BiMg2MnO6 (R3, No. 146) was studied in r²SCAN, where its nearest neighbours (Mn–O) equals 1.89 Å, its nearest neighbours (Mg–O) equals 2.01 Å and its nearest neighbours (Bi–O) equals 2.16 Å. Within r²SCAN, ZnBe2Se3 (Cc) is found to have a nearest neighbours (Be–Se) of 2.22 Å and a nearest neighbours (Zn–Se) of 2.42 Å. Within r²SCAN, Ta5B6 (Cmmm, No. 65) is found to have a nearest neighbours (B–B) of 1.80 Å and a nearest neighbours (Ta–B) of 2.36 Å. TlP2 (P21/c) was studied in r²SCAN+rVV10, where its nearest neighbours (P–P) equals 2.18 Å and its nearest neighbours (Tl–P) equals 2.90 Å. Ca2CuO3 (Immm, No. 71) was studied in r²SCAN, where its nearest neighbours (Cu–O) equals 1.89 Å and its nearest neighbours (Ca–O) equals 2.31 Å. Within r²SCAN, alpha-AlAsO4 is found to have a nearest neighbours (As–O) of 1.67 Å and a nearest neighbours (Al–O) of 1.75 Å. Within r²SCAN, CaPd2P2 (I4/mmm, No. 139) is found to have a nearest neighbours (P–P) of 2.17 Å, a nearest neighbours (Pd–P) of 2.47 Å and a nearest neighbours (Ca–P) of 3.12 Å. HgCd4O5 (I4/m) was studied in r²SCAN, where its nearest neighbours (Cd–O) equals 2.32 Å and its nearest neighbours (Hg–O) equals 2.36 Å. fcc Au was studied in r²SCAN, where its nearest neighbours (Au–Au) equals 2.92 Å. Within r²SCAN, BaMgF4 (Cmc2_1, No. 36) is found to have a nearest neighbours (Mg–F) of 1.94 Å and a nearest neighbours (Ba–F) of 2.61 Å. MoNF3 (P-1, No. 2) was studied in r²SCAN+rVV10, where its nearest neighbours (Mo–N) equals 1.67 Å and its nearest neighbours (Mo–F) equals 1.84 Å. Within r²SCAN, Mn4Sb3As (P-6m2, No. 187) is found to have a nearest neighbours (Mn–As) of 2.70 Å and a nearest neighbours (Mn–Sb) of 2.76 Å. Ga2Al4O9 (P-3c1) was studied in r²SCAN, where its nearest neighbours (Al–O) equals 1.86 Å and its nearest neighbours (Ga–O) equals 1.92 Å. Within r²SCAN+rVV10, C18H18ClFeN (P-1, No. 2) is found to have a nearest neighbours (H–C) of 1.08 Å, a nearest neighbours (N–C) of 1.37 Å, a nearest neighbours (C–C) of 1.38 Å, a nearest neighbours (C–Cl) of 1.75 Å and a nearest neighbours (Fe–C) of 2.02 Å. NaMnCl5 (C2/c, No. 15) was studied in r²SCAN+U+rVV10, where its nearest neighbours (Mn–Cl) equals 2.26 Å and its nearest neighbours (Na–Cl) equals 2.81 Å. Within r²SCAN, ternary skutterudite Ge3Ir2S3 (R-3) is found to have a nearest neighbours (Ge–S) of 2.37 Å, a nearest neighbours (Ge–Ir) of 2.38 Å and a nearest neighbours (Ir–S) of 2.40 Å. CePuCl5 (P2_1/m, No. 11) was studied in r²SCAN+rVV10, where its nearest neighbours (Ce–Cl) equals 2.82 Å and its nearest neighbours (Pu–Cl) equals 2.86 Å. CsPbBiS3 (P21/m) was studied in r²SCAN+rVV10, where its nearest neighbours (Pb–S) equals 2.69 Å, its nearest neighbours (Bi–S) equals 2.78 Å and its nearest neighbours (Cs–S) equals 3.41 Å. Within r²SCAN+rVV10, SbP5 (Cm) is found to have a nearest neighbours (P–P) of 2.22 Å and a nearest neighbours (Sb–P) of 2.54 Å. Within r²SCAN, TiPtSi (Pnma, No. 62) is found to have a nearest neighbours (Pt–Si) of 2.39 Å and a nearest neighbours (Ti–Si) of 2.63 Å. MgV8O20 (Pm, No. 6) was studied in r²SCAN+U+rVV10, where its nearest neighbours (V–O) equals 1.57 Å and its nearest neighbours (Mg–O) equals 1.98 Å. Within r²SCAN+rVV10, Pu2TeCl2 (R-3m, No. 166) is found to have a nearest neighbours (Pu–Cl) of 2.85 Å and a nearest neighbours (Pu–Te) of 3.14 Å. In5Bi (R32) was studied in r²SCAN, where its nearest neighbours (In–In) equals 3.28 Å and its nearest neighbours (In–Bi) equals 3.36 Å. Within r²SCAN+rVV10, RbAgBi2Br8 (P-1, No. 2) is found to have a nearest neighbours (Ag–Br) of 2.65 Å, a nearest neighbours (Bi–Br) of 2.76 Å and a nearest neighbours (Rb–Br) of 3.24 Å. Within r²SCAN, Sc2GeS (R-3m, No. 166) is found to have a nearest neighbours (Sc–Ge) of 2.69 Å and a nearest neighbours (Sc–S) of 2.69 Å. Within r²SCAN+rVV10, Bi8Te3 (R-3m, No. 166) is found to have a nearest neighbours (Bi–Bi) of 3.06 Å and a nearest neighbours (Bi–Te) of 3.08 Å. Within r²SCAN+rVV10, C7H6N4Zn (C2/c, No. 15) is found to have a nearest neighbours (C–H) of 1.08 Å, a nearest neighbours (C–N) of 1.34 Å, a nearest neighbours (C–C) of 1.39 Å and a nearest neighbours (Zn–N) of 1.96 Å. Ca6Pd2Bi (Immm, No. 71) was studied in r²SCAN, where its nearest neighbours (Pd–Pd) equals 2.73 Å, its nearest neighbours (Ca–Pd) equals 2.89 Å and its nearest neighbours (Ca–Bi) equals 3.31 Å. Within r²SCAN+rVV10, PtAlSe4 (P2/m, No. 10) is found to have a nearest neighbours (Pt–Se) of 2.49 Å and a nearest neighbours (Al–Se) of 2.51 Å. Within r²SCAN, BaCr(PO4)2 (C2/m, No. 12) is found to have a nearest neighbours (P–O) of 1.51 Å, a nearest neighbours (Cr–O) of 1.83 Å and a nearest neighbours (Ba–O) of 2.77 Å. Within r²SCAN, LuMn4P2 (P4_2/mnm, No. 136) is found to have a nearest neighbours (Mn–P) of 2.36 Å and a nearest neighbours (Lu–P) of 2.84 Å. BiMg2O2(PO4) (Cmcm, No. 63) was studied in r²SCAN, where its nearest neighbours (P–O) equals 1.52 Å, its nearest neighbours (Mg–O) equals 1.95 Å and its nearest neighbours (Bi–O) equals 2.21 Å.